DFT results

* Ta4InSnC2 in No. 187: HSEsol lowest ω_opt(Γ) (< 0 if imaginary) 56.57 cm⁻¹
* Li2HPSe4 in No. 1: HSE06 hybrid DFT formation enthalpy -0.6 eV per atom
* Ta4Al23 in P63/mmc: r2SCAN meta-GGA D_calc 4.829 g/cm^3, mean NN distance 2.713 Å, cell length a 7.861 Å, c-axis length 17.28 Å, average distance from the Ta site to its 12 nearest neighbors 2.771 Å
* ordered AlP0.4As0.2Sb0.4 in No. 44: PET-OMAD-S (machine-learned potential) average volume per atom 24 Å3/atom